DFT results

1. tetragonal Ta3MnFe2 (P4/mmm): DFT-PBEsol elastic constant C33 364.1 GPa, elastic constant C44 78.09 GPa, Poisson's ratio (Hill average) 0.341, longitudinal speed of sound in a polycrystal 5.081 km/s, transverse speed of sound in a polycrystal 2.493 km/s, elastic Debye temperature 346.3 K
2. trigonal Hf3TaBi2As2 (P3m1): DFT-PBEsol elastic constant C33 179.2 GPa, elastic constant C44 106.8 GPa, Poisson's ratio (Hill average) 0.296, longitudinal speed of sound in a polycrystal 3.964 km/s, transverse speed of sound in a polycrystal 2.134 km/s, elastic Debye temperature 255.5 K
3. tetragonal Hf2VGe2 (P4/mbm): DFT-PBEsol elastic constant C33 248.6 GPa, elastic constant C44 128.0 GPa, Poisson's ratio (Hill average) 0.241, longitudinal speed of sound in a polycrystal 5.164 km/s, transverse speed of sound in a polycrystal 3.018 km/s, elastic Debye temperature 388.8 K
4. tetragonal niobium tetrafluoride (NbF4) (I4/mmm): DFT (LDA) elastic constant C33 69.20 GPa, elastic constant C44 23.59 GPa, Poisson's ratio (Hill average) 0.244